First-principles data

- gaseous MnMe(CO), name: carbonyl(methyl)manganese: binary-encounter-Bethe (BEB) theory on G0W0 levels//ωB97X-D3(BJ) (remark: not checked against measurements; a structure keeps a stray imaginary mode) total cross section for ionization by electron impact at 8 eV 0.104 Å², total cross section for ionization by electron impact at 10 eV 0.378 Å², total cross section for ionization by electron impact at 12 eV 0.905 Å², total cross section for ionization by electron impact at 15 eV 1.97 Å², total cross section for ionization by electron impact at 20 eV 4.15 Å², total cross section for ionization by electron impact at 30 eV 7.29 Å²
- Ag diffusion in bulk fcc Rh: DFT (r2SCAN) (remark: this method missed its lab check) vacancy-mediated migration barrier of substitutional Ag on Rh sites, as an Ag–vacancy pair 1.83 eV
- In_3 cluster on the clean TiC(100) surface, not reacted with the substrate: r2SCAN+rVV10 (remark: this method missed its lab check) energy of the heaped or upright form relative to the flat-lying form 0.81 eV
- substitutional N on an O site near the amorphous HfO2/amorphous InGaZn4O7 interface, site with 1 Ga and 2 Zn neighbors in amorphous InGaZn4O7, 4.0 Å away from interface 2: DFT (r2SCAN) (remark: one site in one model; a metastable level in HSE06; the glass itself may hold the carrier; the same calculation in HSE06 missed its lab check) ε(+1/0) − E_VBM, a-InGaZn4O7 0.76 eV
- nickel disilicide (NiSi2) in Fm-3m, no. 225, fluorite structure, (111)[11-2] shear, other stress components relaxed: DFT (r2SCAN) volume strain εV under 1.4% applied shear strain 0.0 %, volume strain εV under 3.5% applied shear strain 0.0 %, volume strain εV under 7% applied shear strain 0.0 %, volume strain εV under 10.5% applied shear strain 0.0 %, volume strain εV under 14% applied shear strain 0.3 %, volume strain εV under 17.5% applied shear strain 0.8 %
- gas-phase dissociative electron attachment e⁻ + Y(NH2)(NMe2)2 → Y(NH2)(NMe2)⁻ + NMe2: CCSD(T)//ωB97X-D3(BJ) (remark: not checked against measurements) thermochemical threshold at 0 K 2.72 eV
- fluorinated α-Al2O3(0001), with 15.3 F per nm², ligand transfer F* + Al(CH3)3 → CH3* + AlF(CH3)2, which hands CH3 to a top Al atom (originally bonded to 3 O and 3 F; already with 1 CH3 in place of as many F), 1.37 nm² cell: ωB97M-V//r2SCAN+rVV10 (remark: not checked against measurements) reactant adsorption energy before reaction (negative means binding) -0.48 eV, ΔE (separated reactants → separated products, most stable surface structure found) 1.06 eV
- excess Na atom in non-crystalline NbN, initially placed in the largest voids and relaxed, averaged over sites: RPBE on r2SCAN geometries (remark: the same calculation in r2SCAN missed its lab check; a learned potential made the glass; the glass settled further at some sites; single hops understate the barrier to diffusion) lowest hopping barrier (single jump) 1.60 eV
- rhombohedral perovskite lanthanum aluminate, interstitial H atom complexed with a Sr dopant on a La site (H_i–Sr_La), charge 0, C1 symmetry, local vibrational mode: the 3rd highest of 3, a bend or wag of H across its bond to O: PBEsol at r2SCAN's lattice harmonic wavenumber ν̃ 1056 cm⁻¹
- SiF3N(CH3)2* → SiF2N(CH3)2* + F* on Si-terminated ZrSi2(021) (c < a < b): harmonic transition-state theory on RPBE//rev-vdW-DF2 (remark: the reactant is unbound in this method, so this means little) log₁₀ of the forward rate constant kf (s⁻¹) at 200 °C 5.1, log₁₀ of the forward rate constant kf (s⁻¹) at 300 °C 6.3, log₁₀ of the forward rate constant kf (s⁻¹) at 400 °C 7.2
- reaction TiCpCl3(g) + 1/2 Si2Cl6(g) + 7/2 H2(g) → TiSi(s) + CpH(g) + 6 HCl(g): ωB97M-V with measured sublimation enthalpies and rev-vdW-DF2's formation energy of the solid (remark: this method missed its lab check) ΔrH(298 K) 4.57 eV
- the reaction Ir(C2H4)2(acac)* → Ir(C2H4)(acac)* + C2H4* on Ir(211) precovered with 1.6 acac per nm², 1.82 nm² cell, acac: acetylacetonate: RPBE//rev-vdW-DF2 (remark: the layer has a lower arrangement that the search missed; the barrier may be too high, as the path starts above the reactants' lowest state; the layer rearranges into a higher form than its reference, and a lower one may exist; the search may have missed a lower arrangement of the layer; DFT didn't follow the whole path; the clean surface's value is doubtful) ETS(covered) − ETS(clean), both relative to the gas phase 1.28 eV